* NiAl (space group Pm-3m), kink in the step along [1-11] on the (110) surface, unreconstructed, from the vicinal (6 5 -2) surface with kinks 8.3 Å apart and terraces 7.7 Å wide, the sort of kink that has 0.5 fewer Al atoms than the crystal and its terraces would have, for the Ni atom with 8 neighbours within 2.98 Å: PBEsol outward relaxation perpendicular to the vicinal surface relative to the bulk-terminated position -0.22 angstrom, mean bond strain with respect to the bulk crystal -3.8 %, occupied d-band center relative to the Fermi level -1.78 eV
* Sc (space group P63/mmc), (10-11) surface, 17.6 Å slab, relaxed in the 1×1 cell, cut between atomic planes 2.10 Å apart, for the Sc atom 2.35 Å below the outermost atom: r2SCAN (remark: a lower, probably false magnetic state was set aside) outward relaxation relative to the bulk-terminated position 0.02 angstrom, displacement parallel to the surface from the ideal bulk site 0.01 angstrom, d_min(Sc-Sc) 3.143 angstrom
* TiSi (space group Pnma), (100)-oriented surface, FeB-type, b < c < a setting, slab thickness 19.5 Å, 1×1 cell relaxation, interplanar spacing at the cut 0.96 Å, Ti on both outer faces, Si atom lying 1.09 Å under the outermost atom: r2SCAN (remark: r2SCAN probably overstates the clean faces' magnetism) outward relaxation relative to the bulk-terminated position -0.02 angstrom, displacement parallel to the surface from the ideal bulk site 0.04 angstrom, q_Bader -1.42 e, d_min(Si-Si) 2.364 angstrom
* IrSi (space group Pnma), (100)-oriented surface, MnP-type, lattice axes b < a < c, slab thickness 16.6 Å, relaxed 1×1, cut between layers separated by 0.76 Å, Si outermost on each side, Ir lying 0.82 Å under the outermost atom: r2SCAN outward relaxation relative to the bulk-terminated position -0.02 angstrom, displacement parallel to the surface from the ideal bulk site 0.11 angstrom, q_Bader -1.33 e, closest Ir-Si contact 2.354 angstrom
* Zr (space group P63/mmc), (10-11) surface, 17.3 Å slab, relaxed in the 1×1 cell, cut between atomic planes 2.06 Å apart, for the Zr atom 2.32 Å below the outermost atom: r2SCAN (remark: r2SCAN probably overstates the clean faces' magnetism) outward relaxation relative to the bulk-terminated position 0.04 angstrom, displacement parallel to the surface from the ideal bulk site 0.02 angstrom, d_min(Zr-Zr) 3.102 angstrom, local magnetic moment 0.01 Bohr magnetons
* Nb (space group Im-3m), (211) surface, 16.2 Å slab, relaxed in the 1×1 cell, cut between atomic planes 1.35 Å apart, for the Nb atom 1.15 Å below the outermost atom: r2SCAN (remark: r2SCAN probably overstates the clean faces' magnetism) outward relaxation relative to the bulk-terminated position -0.02 angstrom, displacement parallel to the surface from the ideal bulk site 0.07 angstrom, q_Bader 0.04 e, d_min(Nb-Nb) 2.824 angstrom
* Pt (space group Fm-3m), B step edge (close-packed, triangular microfacet) on the (111) face, 7-fold coordinated Pt atom (neighbors within 3.32 Å) on the stepped (331) surface with 5.6 Å wide terraces and unreconstructed single-layer steps: PBEsol outward relaxation perpendicular to the vicinal surface relative to the bulk-terminated position -0.17 angstrom, mean bond strain with respect to the bulk crystal -2.7 %, occupied d-band center relative to the Fermi level -2.68 eV